## a-InGaZnO (In:Ga:Zn = 1:3:6), O atom (neighbours Ga at 1.86 Å (which has 5 O), Zn at 1.87 Å (4 O), Zn at 1.91 Å (4 O); 2.98 Å from the defect) at an O vacancy (charge +2; the missing O was bonded to 1 Ga and 3 Zn; nearest metals Zn at 1.7 Å, Ga at 2.3 Å, Ga at 2.6 Å, Zn at 2.8 Å and Zn at 2.8 Å), 1 eV broadening, energies calibrated against the measured ZnO peak
LAK with a full core hole on r2SCAN geometries results
remark: not checked against measurements; a learned potential made the glass; includes a lasting rearrangement of the glass
peak cross-section of the O K-edge absorption (1st of 2 peaks): 0.96 Mb
peak cross-section of the O K-edge absorption (2nd of 2 peaks): 0.64 Mb

## Si(100)-(2×1), with one H on each dimer atom, C atom (in C5H5; bonded to H and 2 C; one of 4 alike) of the adsorbed product of the step Si-H* + CoCp2 → Si-C5H5* + CoH(C5H5), coverage 0.85 per nm²
r2SCAN+rVV10 results
remark: the product may have lower forms
bond length C-H: 1.08 Å
shortest bond length C-C: 1.36 Å
longest bond length C-C: 1.44 Å
height above the adsorbate-free surface's top heavy atom: 2.4 Å

## the reaction Si3H8* → SiH3SiHSiH3* + H* on Si-terminated NiSi2(111) precovered with 1.7 PF3 per nm², 1.15 nm² cell
harmonic transition-state theory on r2SCAN+rVV10//rev-vdW-DF2 results
remark: the same calculation in rev-vdW-DF2 missed its lab check on clean surfaces' barriers
log10 of the forward rate constant in s⁻¹ (200 °C): 7.0
log10 of the forward rate constant in s⁻¹ (300 °C): 7.9
log10 of the forward rate constant in s⁻¹ (400 °C): 8.6
log10 of the reaction probability per collision from the gas (300 °C, if the layer doesn't block it): -4.0

## wurtzite aluminum nitride, complex of Ti on the Al site and Zr on the Al site, charge +1, spin 1/2, about Cs symmetry, nucleus: N with 3 Al at 1.88 to 1.93 Å, 1 Ti at 2.05 Å and 1 Zr at 2.87 Å, 2.05 Å from the atom with the most spin
DD-PBE0 on HSE06 geometries results
isotropic ¹⁴N hyperfine coupling a: -2.50 MHz
axial ¹⁴N hyperfine coupling b (A∥ = a + 2b): 1.88 MHz
quadrupole coupling eQVzz/h of ¹⁴N: -0.65 MHz
net spin on the atom (in its Voronoi cell): 0.041 electrons

## Ni₂Al₃ in #164, vacancy-mediated Ca diffusion, on the Ni sublattice, in a pair with one Ni vacancy
RPBE on r2SCAN geometries results
remark: not checked against measurements; an upper bound; activation energies built on it missed their lab check
migration barrier (within the (001) plane): 3.14 eV
upper bound on the migration barrier (in all three dimensions): 3.42 eV
top of the highest hop in which the guest moves (above the lowest guest-vacancy pair): 2.78 eV

## gaseous NbF5(AsH3), name: (arsine)pentafluoroniobium
G0W0@ωB97X-D3(BJ)//ωB97X-D3(BJ) results
remark: not checked against measurements
binding energy of occupied level 1 (counted from the highest, with levels of like energy grouped): 11.7 eV
binding energy of occupied level 2 (counted from the highest, with levels of like energy grouped): 14.2 eV
binding energy of occupied level 3 (counted from the highest, with levels of like energy grouped): 14.5 eV
binding energy of occupied level 4 (counted from the highest, with levels of like energy grouped): 14.8 eV
binding energy of occupied level 5 (counted from the highest, with levels of like energy grouped): 15.1 eV
binding energy of occupied level 6 (counted from the highest, with levels of like energy grouped): 15.4 eV

## β-Si3N4 in P63/m, interstitial Ta, net spin 2 μB at charge +3 and 3 μB at charge +2
r2SCAN results
remark: such values missed their lab check
emission width at 0 K (electron capture at charge +3): 0.49 eV

## amorphous In-Ga oxide (In:Ga = 1:2), In atom (neighbours O at 2.10, 2.10, 2.14 and 2.16 Å; H at 1.86 Å; nearest metal In at 3.10 Å; 1.86 Å from the defect) at interstitial H (charge -1; as H on metal; nearest metals In at 1.9 Å, In at 2.0 Å, Ga at 3.2 Å, Ga at 3.2 Å and In at 3.5 Å)
r2SCAN results
remark: such values missed their lab check, which had only other elements; a learned potential made the glass; usually not the lowest form at this charge; includes a lasting rearrangement of the glass
quadrupole coupling C_Q of ¹¹⁵In: -214 MHz
field-gradient asymmetry η: 0.62

## amorphous InZnO_x (In/Zn = 1/3), O atom (bonded to 2 In and 2 Zn; 3.69 Å from the defect) at an O vacancy holding one H (charge -1; as H on metal; the missing O was bonded to 1 In and 3 Zn; nearest metals In at 1.7 Å, Zn at 1.9 Å, Zn at 2.0 Å, Zn at 2.2 Å and Zn at 3.1 Å)
r2SCAN results
remark: such values missed their lab check; a learned potential made the glass; it may ionize in a larger cell; metals trap two of the electrons, and in HSE06 such forms are almost never as stable as charge +1
quadrupole coupling C_Q of ¹⁷O: 2.86 MHz
field-gradient asymmetry η: 0.88

## the gas-phase ligand exchange WBr5 + SiH2Cl2 → WHBr4 + SiHBrCl2
ωB97X-D3(BJ) results
W-H distance (new bond in the first product): 1.67 Å
W-H Mayer bond order (new bond in the first product): 0.91
Hirshfeld charge on the W in the first product: 0.38 e
Si-Br distance (new bond in the second product): 2.19 Å
Si-Br Mayer bond order (new bond in the second product): 1.21
Hirshfeld charge on the Si in the second product: 0.33 e

## InGaZnO₄ in the amorphous phase, O atom (neighbours Zn at 1.95 Å (which has 4 O), Ga at 1.95 Å (4 O), Zn at 1.97 Å (4 O), Ga at 2.03 Å (4 O); 2.38 Å from the defect) at an O vacancy holding one H (charge -1; as H on metal; the missing O was bonded to 2 Ga and 1 Zn; nearest metals Ga at 1.4 Å, Zn at 1.9 Å, Ga at 2.3 Å, Ga at 3.0 Å and Zn at 3.4 Å)
HSE06 on r2SCAN geometries results
remark: such values missed their lab check; a learned potential made the glass; it may ionize in a larger cell; metals trap two of the electrons, and in HSE06 such forms are almost never as stable as charge +1
quadrupole coupling C_Q of ¹⁷O: 2.35 MHz
field-gradient asymmetry η: 0.52

## isolated slab with 6 metal-atom layers built from bulk P42/nmc HfO₂ in the (101) orientation, Miller indices based on a 3.6 × 3.6 × 5.2 Å unit cell, unpassivated, 2 Gd_Hf + 1 V_O per 45 Å² cell, Gd in the first subsurface cation layer
r2SCAN+rVV10 results
remark: not checked against measurements; the doped film is only metastable
mean change on doping in the bond vectors of cation layer 1 (counted from the face near the dopants): 0.52 Å
mean change on doping in the bond vectors of cation layer 2 (counted from the face near the dopants): 0.34 Å
mean change on doping in the bond vectors of cation layer 3 (counted from the face near the dopants): 0.13 Å
mean change on doping in the bond vectors of cation layer 4 (counted from the face near the dopants): 0.06 Å
mean change on doping in the bond vectors of cation layer 5 (counted from the face near the dopants): 0.03 Å
mean change on doping in the bond vectors of cation layer 6 (counted from the face near the dopants): 0.02 Å

## Al/H co-substituted tetragonal Hf₀.₅Zr₀.₅O₂ of space group P42/nmc, with Al on 6.25% of cation sites and H on 3.12% of anion sites, cell and ions relaxed to zero stress, single Hf₁₅Zr₁₅Al₂O₆₂H₂ SQS cell
HSE06 on r2SCAN+rVV10 geometries results
remark: not checked against measurements; the tetragonal cell is distorted, and is tetragonal only on average
calculated band gap (counting any defect levels): 5.6 eV

## normal Al-O bond close to the amorphous Al₂O₃/SnO(001) interface, 1.5 Å into the amorphous Al2O3 from interface 1, total charge 0, reaction: Al-O + H2 → Al-H + H-O
r2SCAN+rVV10 results
remark: one path at one site in one model; only H's modes are counted, with one too many at the saddle; not checked against measurements
zero-point correction to the forward barrier (with hydrogen): -0.002 eV
zero-point correction to the forward barrier (with deuterium): -0.001 eV
zero-point correction to the reverse barrier (with hydrogen): -0.130 eV
zero-point correction to the reverse barrier (with deuterium): -0.092 eV
zero-point correction to the reaction energy (with hydrogen): 0.129 eV
zero-point correction to the reaction energy (with deuterium): 0.091 eV

## N,N'-dimethylacetamidinate detachment from adsorbed Al(Me-amd)(C₂H₅) on aluminum-terminated NiAl(100), leaving Al(C₂H₅)* and Me-amd*, Me-amd: N,N'-dimethylacetamidinate
harmonic transition-state theory on r2SCAN+rVV10//rev-vdW-DF2 results
remark: the same calculation in rev-vdW-DF2 missed its lab check on barriers
log10 of the forward rate constant in s⁻¹ (200 °C): 4.1
log10 of the forward rate constant in s⁻¹ (300 °C): 5.8
log10 of the forward rate constant in s⁻¹ (400 °C): 7.1
log10 of the backward rate constant in s⁻¹ (300 °C, per site at unit coverages): 4.7

## Si₃H₈* dissociation to SiH₃SiH₂SiH₂* and H* on N(CH₃)₂-precovered (3.7 nm⁻²), Si-terminated C54-TiSi₂(111), slab cell with a surface area of 1.36 nm²
optB88-vdW//rev-vdW-DF2 results
remark: the same calculation in rev-vdW-DF2 missed its lab check on clean surfaces' barriers; the layer rearranges into a higher form than its reference, and a lower one may exist; an adsorbed state may be short-lived; the surface itself rearranges
reverse activation barrier from the separately adsorbed products: 1.22 eV

## reaction Rh(EtCp)(CO)2* → Rh(EtCp)(CO)* + CO* on Rh(111) precovered with 1.3 (EtCp) per nm², slab cell with a surface area of 1.57 nm²
harmonic transition-state theory on rev-vdW-DF2 results
remark: this method missed its lab check on clean surfaces' barriers; may be too fast, as any rise to the separated fragments isn't counted
log10 of the forward rate constant in s⁻¹ (200 °C): 11.7
log10 of the forward rate constant in s⁻¹ (300 °C): 11.8
log10 of the forward rate constant in s⁻¹ (400 °C): 11.9
log10 of the reaction probability per collision from the gas (300 °C, if the layer doesn't block it): 0.0

## cubic boron nitride, B interstitial, M_tot = 0 μ_B at q = +1, M_tot = 1 μ_B at q = 0, metastable state at q = 0
DD-r2SCAN results
remark: such values missed their lab check
emission width at 0 K (electron capture at charge +1): 0.46 eV
emission width at 0 K (hole capture at charge 0): 0.74 eV

## amorphous HfOF2, reaction Hf* + F* + Ga(NMe2)3(g) → Hf(NMe2)* + GaF(NMe2)2(g) at a top Hf atom (originally bonded to 6 F), 1.39 nm² cell
r2SCAN+rVV10 results
remark: not checked against measurements; one site of one small amorphous model
reaction energy of the ligand's uptake: 0.03 eV

## organosilicate glass (SiCOH) with CH2 as a quarter of its bridges (modelled as Si32C16O48H32), reaction Si-O + H2S → Si-SH + H-O of one molecule with one Si-O bond, at one 1.62 Å bond picked as typical, with the attacked Si bonded to 4 O, and the leaving O to 2 Si at an angle of 136° to the bond
PBE0-D3(BJ) on r2SCAN+rVV10 geometries results
remark: the glass is a bond-switching model
calculated gap of the cell at Γ (before the molecule comes): 7.17 eV
calculated gap of the cell at Γ (with the molecule beside it, before it reacts): 6.60 eV
calculated gap of the cell at Γ (in the product): 6.57 eV

## amorphous In-Zn oxide (In:Zn = 1:1), In atom (bonded to 5 O; 3.35 Å from the defect) at an O vacancy (charge +2; the missing O was bonded to 1 In and 2 Zn; nearest metals Zn at 2.1 Å, Zn at 2.1 Å, In at 2.5 Å, In at 3.4 Å and Zn at 3.5 Å)
r2SCAN results
remark: such values missed their lab check, which had only other elements; a learned potential made the glass
quadrupole coupling C_Q of ¹¹⁵In: -126 MHz
field-gradient asymmetry η: 0.60

## anatase TiO2 in I41/amd, Sc on Ti's site, net spin 1 μB at charge 0 and 0 μB at charge -1
HSE06 results
remark: the same atoms are lower as another defect; from an extrapolated curve; such values missed their lab check
relaxation energy (charge 0, from the geometry of charge -1): 1.17 eV
Huang Rhys factor (charge 0, from the geometry of charge -1): 27

## zinc-blende gallium arsenide, complex of O on the As site and an As vacancy, M_tot = 1 μ_B at q = -1, M_tot = 0 μ_B at q = -2, metastable state at q = -1
r2SCAN results
remark: one charge is never the lowest (negative U); the same atoms are lower as another defect; such values missed their lab check
relaxation energy (charge -1, from the geometry of charge -2): 0.31 eV
relaxation energy (charge -2, from the geometry of charge -1): 0.50 eV

## amorphous InGaO_x (In/Ga = 1/1), O atom (bonded to 2 In and 1 Ga; 3.06 Å from the defect) at an O vacancy with one H 3.7 Å away (charge -1; as H on metal; the missing O was bonded to 1 In and 2 Ga; the metals nearest to the vacant site are In at 1.5 Å, In at 2.0 Å, In at 2.4 Å, In at 3.3 Å and Ga at 3.3 Å)
r2SCAN results
remark: such values missed their lab check; a learned potential made the glass; it may ionize in a larger cell; metals trap two of the electrons, and in HSE06 such forms are almost never as stable as charge +1
quadrupole coupling C_Q of ¹⁷O: 5.21 MHz
field-gradient asymmetry η: 0.58